DFT results

r2SCAN meta-GGA gives TaReB4 (space group P-6m2) a formation energy from the elements of -0.4 eV per atom.
r2SCAN meta-GGA gives the (3 1 -1) face of Al5CoO18Te3 (space group C2/m, #12) (no spin) a surface energy of 1.6 J m-2.